First-principles data

Crystal & Space group & Case & Theory & Result \\
\hline
La5NO2S4 & C2/m & - & r²SCAN & average volume per atom 22.1 Å^3/atom \\
LiAcSbH & P3m1 & neutral antimony vacancy, 32-site supercell & r²SCAN & total spin moment ms of the cell 1 μB; maximum spin magnetic moment on a single atom 0.024 μB \\
Sr2LaMn2O7 & I4mm & neutral lanthanum vacancy, 48-site supercell & WC & near-EF spin polarization 94.01 %; total spin moment ms of the cell 25 μB; maximum spin magnetic moment on a single atom 2.747 μB \\
ZrZn3 & P63/mmc & - & PET-OMat-S (machine-learned potential) & average volume per atom 16.5 Å^3/atom \\
CoPtCu4(10-10) surface & P-3m1 & film thickness 4.5 Å & optPBE-vdW & computed Eg 0.00 eV \\
EuHBr(100) surface & P4/nmm & film thickness 6.1 Å & HISS & net spin moment 2.33 μB/atom \\
HfWSi2C4 & P3m1 & (11-20) surface, 8.0 Å film & PBEsol & valence band maximum below the vacuum level 4.09 eV \\
Ca2MgCoS4 & Pmm2 & - & r²SCAN & calculated density 2.959 g/cm^3; mean nearest-neighbour (NN) spacing 2.466 Å; average distance between Mg and its 5 nearest neighbours 2.437 Å; average distance between Co and its 5 nearest neighbours 2.367 Å \\
Ta3Mo5 & I4mm & V substituting for Ta (next to 8 Mo and 6 Ta), 1 in 12 & r²SCAN & substitutional energy 0.26 eV \\
IrCuZnGa(100) surface & I-4m2 & film thickness 7.6 Å & PBEsol & work function Φ 4.56 eV \\
LiMgPdSn(110) surface & F-43m & film thickness 6.8 Å & LDA & average DOS within approximately ±0.2 eV of the Fermi level 0.407 states/eV per atom \\
tetragonal PbTiO3 & P4mm & Sc substituting for Pb, 1 in 8 & PBEsol & computed largest gap near EF 1.976 eV; computed energy gap between occupied and unoccupied states 0.000 eV \\